Simulation summary

formula; space group; case; functional; remark; result
MgZn2O3; P-3m1; electron carriers; HSE06 with spin–orbit coupling; -; "(PF/τ)_max (300 K) 2.2 ×10¹⁰ W/(m K² s); (PF/τ)_max (600 K) 6.1 ×10¹⁰ W/(m K² s); (PF/τ)_max (900 K) 11 ×10¹⁰ W/(m K² s)"
Pt2CuIn; P4/mmm; -; r2SCAN; -; "Pt RMS displacement per axis at 298 K 0.075 angstrom; Cu RMS displacement per axis at 298 K 0.088 angstrom; In RMS displacement per axis at 298 K 0.074 angstrom"
Ti(SO4)2 (titanium(IV) sulphate); R3; -; r2SCAN; -; "mean onsite force constant of the titanium atoms 368 N/m; mean onsite force constant of the sulfur atoms 1179 N/m; mean onsite force constant of the oxygen atoms 368 N/m"
TlFeBr3; Pnma; at 300 K; r2SCAN+U+rVV10; -; "κ_L along a in a single 100 nm grain 0.36 W m-1 K-1; b-axis lattice thermal conductivity of a single 100 nm grain 0.75 W m-1 K-1; lattice thermal conductivity along the c axis within a single 100 nm grain 0.33 W m-1 K-1"
GeNb3S6; P63/mcm; -; r2SCAN with spin–orbit coupling; The undoped crystal's own electrons and holes change the coefficient by 10 μV/K or more up to 10²¹ per cm³ at 300 K, up to 10²¹ at 600 K and up to 10²¹ at 900 K, and the second set's often at heavier doping and lower temperature too. Those values hang on the overlap, and on giving electrons and holes the same relaxation time. r2SCAN can close a real gap. HSE06 gives these bands no gap; "electrical conductivity per relaxation time σ/τ of the undoped material at 300 K 110 ×10¹⁸ per Ω m s; electrical conductivity per relaxation time σ/τ of the undoped material at 600 K 110 ×10¹⁸ per Ω m s; electrical conductivity per relaxation time σ/τ of the undoped material at 900 K 100 ×10¹⁸ per Ω m s"
YO(NO3) (yttrium oxide nitrate); Pcca; -; r2SCAN+rVV10; -; "Y RMS displacement per axis at 0 K 0.035 angstrom; N RMS displacement per axis at 0 K 0.052 angstrom; O RMS displacement per axis at 0 K 0.063 angstrom"
antiperovskite Ca3BiN; Pm-3m; -; r2SCAN; -; "Froehlich coupling parameter of the electron polaron 0.619; polaron binding energy for electrons 23 meV; electron polaron effective mass 0.28 m₀; hole Fröhlich coupling constant 0.575; stabilisation energy of the hole polaron 22 meV; hole-polaron mass m_pol 0.28 m₀"
Hf2Al; I4/mcm; -; PBEsol with spin–orbit coupling; -; "superconducting gap Δ 0.20 meV; relative width of the superconducting gap distribution 65 %; London length λ_L 70 nm; ξ 220 nm; renormalized Sommerfeld coefficient γ_0(1 + λ_ep) 10 mJ/(K² mol of formula units); N_↑(E_F) + N_↓(E_F) 0.91 per eV per atom"
Cu2HgSiSe4; I-42m; temp. 300 K; r2SCAN; -; "median mean free path of heat-carrying phonons 53 nm; median v_g of heat-carrying phonons 1.7 km s⁻¹; median lifetime of heat-carrying phonons 35 ps"
Mg2CdTe3; Cc; temp. 300 K; r2SCAN+rVV10; -; "phononic part of the thermal conductivity for heat flow along the crystallographic a axis 4.6 W m-1 K-1; lattice thermal conductivity along [010] 4.3 W m-1 K-1; lattice part of the thermal conductivity along c 4.7 W m-1 K-1"
Fe2ScF9; P-3m1; -; r2SCAN+U and HSE06; -; "position of the strongest infrared absorption band 501 1/cm; intensity of the strongest infrared line 2821 km/mol; sum of IR intensities 6137 km/mol; highest longitudinal-optic (LO) polar mode frequency 692 1/cm"
GaSbF6; C2/m; -; r2SCAN; "has imaginary modes; without LO-TO splitting"; highest optical phonon frequency at Γ 592 1/cm
Y3IrO6; R-3; at 300 K; r2SCAN; -; "cubic force at classical thermal amplitudes (% of harmonic) 16; % of heat-carrying phonon scattering from 4ph processes 4; tunnelling contribution as a percentage of thermal conductivity 5"
TaSe3 (tantalum triselenide); P21/m; electron carriers; r2SCAN with spin–orbit coupling; The undoped crystal's own electrons and holes change the coefficient by 10 μV/K or more up to 10²⁰ per cm³ at 300 K, up to 10²⁰ at 600 K and up to 10²¹ at 900 K, and the second set's often at heavier doping and lower temperature too. Those values, of which some even have their sign reversed, hang on the overlap, and on giving electrons and holes the same relaxation time. r2SCAN can close a real gap. HSE06 gives these bands no gap; "Seebeck coefficient α for a doping density of 1e+18/cm³ at 900 K 15 uV/K; Seebeck coefficient α for a doping density of 1e+19/cm³ at 900 K 14 uV/K; Seebeck coefficient α for a doping density of 1e+20/cm³ at 900 K 7 uV/K; Seebeck coefficient α for a doping density of 1e+21/cm³ at 900 K -31 uV/K"
TaVO4; I41md; -; r2SCAN+U; -; volume magnetization μ_0M 0.35 T
K2VO(P2O7); P4bm; -; r2SCAN+U and HSE06; -; "elastic stiffness constant C11 174 GPa; elastic stiffness constant C12 67.6 GPa; elastic stiffness constant C13 22.9 GPa; elastic stiffness constant C33 46.8 GPa; elastic stiffness constant C44 19.0 GPa; elastic stiffness constant C66 62.3 GPa"